Compound & Symmetry & Method & Result & expt. \\
\hline
monoclinic sodium plumbate & C2/m & DFT (r2SCAN) & mean atomic volume 13.0 Å³/atom & - \\
monoclinic stannous fluoride & C2/c & HSE06+D3 & calculated Eg^dir 4.07 eV; D_calc 4.98 g cm⁻³ & SnF2 (monoclinic, C2/c): density 4.78 g/cm³ (292 K) \\